DFT-r2SCAN gives Li2GeS3 (P61) a splitting between the lowest and next conduction bands at the conduction band minimum of 0.57 eV, a smallest energy separation to the next band among states near the valence band maximum of 0.11 eV, a minimum eigenvalue of the hole effective-mass tensor of 0.72 m_0, a maximum eigenvalue of the hole effective-mass tensor of 3.73 m_0, a magnitude of the exchange splitting of the valence band edge of 0.00 eV and a VB1–VB2 splitting at the VBM of 0.31 eV.